Simulation summary

## film of rhombohedral Sr3P2O8(01-12) on cubic PbSe(110)
r2SCAN+rVV10 with HSE06 band edges results
valence offset (film less substrate): -3.36 eV

## Mo2N/β-Ga2O3(010) contact
r²SCAN results
interface energy: 0.87 J/m²

## Fm-3m Co(100) on P4/nmm Ba2OTe(001)
r2SCAN+rVV10 results
shortest distance across: 3.06 Å
interface dipole: 2.40 eV

## B-terminated TaB2(0001) (aluminium diboride type) covered by Cd(0001)
r2SCAN+rVV10 results
work of separation: 1.57 J/m²
contact angle: 0 degrees
spacing: 2.37 Å

## Tb/3C-SiC(001) contact
r²SCAN results
interface energy: 0.71 J/m²

## Nb2O5(110) (B-type pentoxide type) covered by Os(0001)
r2SCAN+rVV10 results
spacing: 2.13 Å

## GaAs/In0.1875Al0.8125P on GaP0.75Sb0.25(001)
HSE06 with spin–orbit coupling results
electron barrier from the first layer into the second: -0.190 eV
hole barrier from the first layer into the second: 0.963 eV
calculated first layer's gap: 1.355 eV
calculated second layer's gap: 2.127 eV

## tetragonal Y2Ge2O7(001) grown on cubic LaP(100)
r2SCAN+rVV10 results
shortest distance across: 2.33 Å

## B_Si at the Ti(0001)/4H-SiC(0001) interface, areal density 0.76 × 10¹⁴ cm⁻²
r²SCAN results
remark: the reference site may not be converged; an idealized interface; this method failed its lab check on Si and Ge
segregation energy (from the interior of 4H-SiC): -1.15 eV

## amorphous Ti0.6P0.4O2.2 on 4H-SiC
r²SCAN results
remark: a learned potential made the glass
insulator density: 2.464 g/cm³
insulator's optical permittivity: 3.133

## NbAu2 on AlGaN2(10-10)
r²SCAN results
interface energy: 1.43 J/m²

## trigonal SiO2(01-11) contacted by cubic Al(111)
r2SCAN+rVV10 with HSE06 band edges results
remark: this method failed a lab check: a barrier's change between two metals on one substrate
electron barrier: 3.83 eV
hole barrier: 4.03 eV
measured: Al on SiO2 (amorphous): Schottky barrier for electrons 3.2 eV (film, metal Fermi level to SiO2 conduction band edge)